Simulation summary

PET-OMAD-S (machine-learned potential) gives WMoSi₄ (Cmme, No. 67) a minimum optical phonon frequency ω_min at the Γ point (imaginary modes negative) of 131.2 cm^-1.

PET-OMAD-S (machine-learned potential) predicts that Hf₄ZrC₅ (C2/m, No. 12) has a minimum optical phonon frequency ω_min at the Γ point (imaginary modes negative) of 119.5 cm^-1.

PET-MAD-S 1.6 (machine-learned potential) gives V₂N (I4₁/amd, No. 141) a minimum optical phonon frequency ω_min at the Γ point (imaginary modes negative) of 185.0 cm^-1.

PET-OMAD-S (machine-learned potential) predicts that InAlPSb (P3m1, No. 156) has a minimum optical phonon frequency ω_min at the Γ point (imaginary modes negative) of 42.60 cm^-1.

DFT-PBE predicts that Ta₂WSi₆ (C222, No. 21) has a minimum optical phonon frequency ω_min at the Γ point (imaginary modes negative) of 121.9 cm^-1.

PET-OMat-S (machine-learned potential) predicts that InGa2P2As (Imm2) has a minimum optical phonon frequency ω_min at the Γ point (imaginary modes negative) of 63.95 cm^-1.

PET-OMAD-S (machine-learned potential) predicts that VTaC₂ (P4/mmm, No. 123) has a minimum optical phonon frequency ω_min at the Γ point (imaginary modes negative) of 166.9 cm^-1.

DFT-PBEsol gives AgAl₆ (R3̄, No. 148) a minimum optical phonon frequency ω_min at the Γ point (imaginary modes negative) of 100.2 cm^-1.

PET-OMat-S+D3(BJ) (machine-learned potential) predicts that Hf₂SSe₃ (P3̄m1, No. 164) has a minimum optical phonon frequency ω_min at the Γ point (imaginary modes negative) of 60.32 cm^-1.

DFT-PBEsol gives In₂PAs (I4̄2d, No. 122) a minimum optical phonon frequency ω_min at the Γ point (imaginary modes negative) of 54.96 cm^-1.

PET-MAD-S 1.6 (machine-learned potential) predicts that RhCuAl₄ (I422, No. 97) has a minimum optical phonon frequency ω_min at the Γ point (imaginary modes negative) of 140.1 cm^-1.

MACE-MPA-0 (machine-learned potential) predicts that PbCdTe₂ (R3̄m, No. 166) has a minimum optical phonon frequency ω_min at the Γ point (imaginary modes negative) of 34.61 cm^-1.

PET-MAD-S 1.6+D3(BJ) (machine-learned potential) predicts that In₄TeSeS₂ (Cm, No. 8) has a minimum optical phonon frequency ω_min at the Γ point (imaginary modes negative) of 36.54 cm^-1.

SevenNet-0 (machine-learned potential) gives Ni2GeSi (P21/m) a minimum optical phonon frequency ω_min at the Γ point (imaginary modes negative) of 90.41 cm^-1.

PET-OMAD-S (machine-learned potential) predicts that Sc₄InN₅ (I4/mmm, No. 139) has a minimum optical phonon frequency ω_min at the Γ point (imaginary modes negative) of 110.0 cm^-1.

PET-OMat-S (machine-learned potential) predicts that NiCo₂SiGe (P3m1, No. 156) has a minimum optical phonon frequency ω_min at the Γ point (imaginary modes negative) of 134.5 cm^-1.

PET-MAD-S 1.6+D3(BJ) (machine-learned potential) gives BiSbI6 (P312) a minimum optical phonon frequency ω_min at the Γ point (imaginary modes negative) of 31.38 cm^-1.

MEAM (force field) predicts that FeCo₃ (C2/c, No. 15) has a minimum optical phonon frequency ω_min at the Γ point (imaginary modes negative) of 107.7 cm^-1.

PET-OMat-S (machine-learned potential) gives CuGaSSe (P3m1) a minimum optical phonon frequency ω_min at the Γ point (imaginary modes negative) of 51.68 cm^-1.

PET-MAD-S 1.6 (machine-learned potential) predicts that InAl₂PAs₂ (I4̄m2, No. 119) has a minimum optical phonon frequency ω_min at the Γ point (imaginary modes negative) of 71.18 cm^-1.

EAM (force field) gives Fe₂Co₅ (C2/m, No. 12) a minimum optical phonon frequency ω_min at the Γ point (imaginary modes negative) of 129.7 cm^-1.

PET-OMat-S (machine-learned potential) gives PtPdSi₂ (P2₁/m, No. 11) a minimum optical phonon frequency ω_min at the Γ point (imaginary modes negative) of 45.11 cm^-1.

PET-OMat-S (machine-learned potential) gives CoNiAl₂ (I4/mmm, No. 139) a minimum optical phonon frequency ω_min at the Γ point (imaginary modes negative) of 168.8 cm^-1.

PET-MAD-S 1.6 (machine-learned potential) gives IrCuGe₂ (Pnnm, No. 58) a minimum optical phonon frequency ω_min at the Γ point (imaginary modes negative) of 63.03 cm^-1.